Calculated properties

Task: estimate the DFT (r2SCAN) result for Nb2TaMo3 (space group P2/m, #10).
Answer: ⟨d⟩ from the Nb site to its 14 NNs 2.973 Å